| compound | system | functional | remark | result |
|---|---|---|---|---|
| slab of Si(111) whose top-layer atoms are each capped with one H | etch step (*Si)SiI3 + H2O(g) → *SiH + SiI3(OH)(g) (H2O breaking the last Si-Si back bond), 1.15 nm² surface cell | transition-state theory on r2SCAN+rVV10 | this method missed its lab check on barriers; a lower path may exist | log10 of the reaction rate per free site in s⁻¹ from the gas phase at 1 Torr and 25 °C -24.5; log10 of the reaction rate per free site in s⁻¹ from the gas phase at 1 Torr and 250 °C -13.0; log10 of the reaction rate per free site in s⁻¹ from the gas phase at 1 Torr and 600 °C -6.8; base-10 logarithm of the first-order rate constant in s⁻¹ for reaction of the adsorbed reactant at 25 °C -19.4; base-10 logarithm of the first-order rate constant in s⁻¹ for reaction of the adsorbed reactant at 250 °C -6.7 |
| low-cristobalite SiO2(101) carrying 4.9 single silanol (≡Si–OH) sites per nm² | etch step (*O)3Si(OCH3) + HCl(g) → (*O)3SiCl + CH3OH(g) (HCl replacing OCH3), 1.63 nm² surface cell | transition-state theory on HSE06-D3(BJ)//r2SCAN+rVV10 with a ωB97M-V cluster correction | r2SCAN+rVV10 missed its lab check on barriers | log10 of the reaction rate per free site in s⁻¹ from the gas phase at 1 Torr and 25 °C -13.4; log10 of the reaction rate per free site in s⁻¹ from the gas phase at 1 Torr and 250 °C -6.9; log10 of the reaction rate per free site in s⁻¹ from the gas phase at 1 Torr and 600 °C -3.5; base-10 logarithm of the first-order rate constant in s⁻¹ for reaction of the adsorbed reactant at 25 °C -9.3; base-10 logarithm of the first-order rate constant in s⁻¹ for reaction of the adsorbed reactant at 250 °C -0.1; base-10 logarithm of the first-order rate constant in s⁻¹ for reaction of the adsorbed reactant at 600 °C 4.7 |
| clean Ge(001)-(2×1) with a top layer of Si | reaction SiH4(g) → SiH3* + H* (dissociative adsorption) at the two atoms of one dimer (bare Si and bare Si), 2.56 nm² surface cell | transition-state theory on HSE06-D3(BJ)//r2SCAN+rVV10 | r2SCAN+rVV10 missed its lab check on barriers | log10 of the reaction rate per free site in s⁻¹ from the gas at 1 Torr and 300 °C 4.4; log10 of the reaction rate per free site in s⁻¹ from the gas at 1 Torr and 400 °C 4.2; log10 of the reaction rate per free site in s⁻¹ from the gas at 1 Torr and 500 °C 4.1; log₁₀ of the first-order rate constant for reaction from the adsorbed state, in s⁻¹, at 300 °C 10.3; log₁₀ of the first-order rate constant for reaction from the adsorbed state, in s⁻¹, at 400 °C 10.5; log₁₀ of the first-order rate constant for reaction from the adsorbed state, in s⁻¹, at 500 °C 10.7 |